Calculations on NH4Cu(HSeO3)2Cl in Pnma with r2SCAN meta-GGA yield a m*_DOS (electrons) of 17 m_0, an effective density of states for electrons at room temperature of 1.8e+21 per cm³, an E(next same-spin CB) − E(lowest CB) of 0.00 eV, an effective mass of a hole (m*_h) of 3.0 m_0, a m_h* (DOS) of 6.9 m_0 and an effective valence band density of states (300 K) of 4.6e+20 per cm³.
With r2SCAN+rVV10, we obtain for InGaAlSb3 in Imm2, no. 44 a m*_DOS (electrons) of 0.060 m_0, an effective density of states for electrons at room temperature of 3.7e+17 per cm³, an energy separation to the next conduction band of 0.62 eV, an effective mass of a hole (m*_h) of 0.30 m_0, a m_h* (DOS) of 0.62 m_0 and an effective valence band density of states (300 K) of 1.2e+19 per cm³.
With r2SCAN meta-GGA, we obtain for CaCu2V2O8 in P2_1/c, no. 14 a m*_DOS (electrons) of 9.4 m_0, an effective density of states for electrons at room temperature of 7.2e+20 per cm³, an E(next same-spin CB) − E(lowest CB) of 0.00 eV, an effective mass of a hole (m*_h) of 21 m_0, a m_h* (DOS) of 12 m_0 and an effective valence band density of states (300 K) of 1e+21 per cm³.
Calculations on FrRbH2Cl4 in I422 with r2SCAN+rVV10 yield a m*_DOS (electrons) of 0.42 m_0, an effective density of states for electrons at room temperature of 6.8e+18 per cm³, an energy separation to the next conduction band of 1.12 eV, an effective mass of a hole (m*_h) of 2.6 m_0, a m_h* (DOS) of 5.7 m_0 and an effective valence band density of states (300 K) of 3.5e+20 per cm³.
With r2SCAN+rVV10, we obtain for HgSb4Se7 in P-3m1, no. 164 a m*_DOS (electrons) of 0.13 m_0, an effective density of states for electrons at room temperature of 1.1e+18 per cm³, an energy separation to the next conduction band of 0.26 eV, an effective mass of a hole (m*_h) of 0.39 m_0, a m_h* (DOS) of 0.46 m_0 and an effective valence band density of states (300 K) of 7.9e+18 per cm³.
With r2SCAN+U, we obtain for FeZr2F11 in Ibam a m*_DOS (electrons) of 26 m_0, an effective density of states for electrons at room temperature of 3.4e+21 per cm³, an E(next same-spin CB) − E(lowest CB) of 0.00 eV, an effective mass of a hole (m*_h) of 11 m_0, a m_h* (DOS) of 12 m_0 and an effective valence band density of states (300 K) of 9.8e+20 per cm³.
With r2SCAN meta-GGA, we obtain for strontium uranate in Pbcm, no. 57 a m*_DOS (electrons) of 21 m_0, an effective density of states for electrons at room temperature of 2.5e+21 per cm³, an energy separation to the next conduction band of 0.00 eV, an effective mass of a hole (m*_h) of 2.5 m_0, a m_h* (DOS) of 3.1 m_0 and an effective valence band density of states (300 K) of 1.4e+20 per cm³.
Calculations on SrCa2Cl6 in P-31m, no. 162 with r2SCAN+rVV10 yield a m*_DOS (electrons) of 2.1 m_0, an effective density of states for electrons at room temperature of 7.4e+19 per cm³, an energy separation to the next conduction band of 0.30 eV, an effective mass of a hole (m*_h) of 2.8 m_0, a m_h* (DOS) of 4.2 m_0 and an effective valence band density of states (300 K) of 2.2e+20 per cm³.
Calculations on TlZnBr3 in P1, no. 1 with r2SCAN+rVV10 yield a m*_DOS (electrons) of 1.0 m_0, an effective density of states for electrons at room temperature of 2.6e+19 per cm³, an energy separation to the next conduction band of 0.06 eV, an effective mass of a hole (m*_h) of 3.0 m_0, a m_h* (DOS) of 5.1 m_0 and an effective valence band density of states (300 K) of 2.9e+20 per cm³.
Calculations on Bi2BrF5 in Immm, no. 71 with r2SCAN meta-GGA yield a m*_DOS (electrons) of 1.2 m_0, an effective density of states for electrons at room temperature of 3.1e+19 per cm³, an energy separation to the next conduction band of 1.26 eV, an effective mass of a hole (m*_h) of 6.9 m_0, a m_h* (DOS) of 12 m_0 and an effective valence band density of states (300 K) of 9.8e+20 per cm³.
With r2SCAN meta-GGA, we obtain for Tc2O3F2 in P-1 a m*_DOS (electrons) of 1.6 m_0, an effective density of states for electrons at room temperature of 4.9e+19 per cm³, an E(next same-spin CB) − E(lowest CB) of 0.09 eV, an effective mass of a hole (m*_h) of 3.6 m_0, a m_h* (DOS) of 6.2 m_0 and an effective valence band density of states (300 K) of 3.8e+20 per cm³.
Calculations on SrNiF6 in R-3m with r2SCAN+U yield a m*_DOS (electrons) of 16 m_0, an effective density of states for electrons at room temperature of 1.6e+21 per cm³, an energy separation to the next conduction band of 0.00 eV, an effective mass of a hole (m*_h) of 3.3 m_0, a m_h* (DOS) of 3.8 m_0 and an effective valence band density of states (300 K) of 1.8e+20 per cm³.
Calculations on Li6NBr2Cl in I4/m with r2SCAN meta-GGA yield a m*_DOS (electrons) of 0.38 m_0, an effective density of states for electrons at room temperature of 6e+18 per cm³, an energy separation to the next conduction band of 1.22 eV, an effective mass of a hole (m*_h) of 8.9 m_0, a m_h* (DOS) of 9.7 m_0 and an effective valence band density of states (300 K) of 7.6e+20 per cm³.
With r2SCAN meta-GGA, we obtain for Na5CuO2Se in P4/mmm, no. 123 a m*_DOS (electrons) of 0.58 m_0, an effective density of states for electrons at room temperature of 1.1e+19 per cm³, an energy separation to the next conduction band of 2.12 eV, an effective mass of a hole (m*_h) of 4.9 m_0, a m_h* (DOS) of 7.5 m_0 and an effective valence band density of states (300 K) of 5.1e+20 per cm³.
With r2SCAN meta-GGA, we obtain for LiAgZn2F8 in Cmmm, no. 65 a m*_DOS (electrons) of 6.2 m_0, an effective density of states for electrons at room temperature of 3.8e+20 per cm³, an effective mass of a hole (m*_h) of 2.1 m_0, a m_h* (DOS) of 9.6 m_0, an effective valence band density of states (300 K) of 7.5e+20 per cm³ and an energy spacing of the two uppermost valence bands of 0.14 eV.
Calculations on Cs3Cd2Br2Cl5 in I4/mmm, no. 139 with r2SCAN+rVV10 yield a m*_DOS (electrons) of 0.45 m_0, an effective density of states for electrons at room temperature of 7.7e+18 per cm³, an energy separation to the next conduction band of 1.12 eV, an effective mass of a hole (m*_h) of 2.7 m_0, a m_h* (DOS) of 5.9 m_0 and an effective valence band density of states (300 K) of 3.6e+20 per cm³.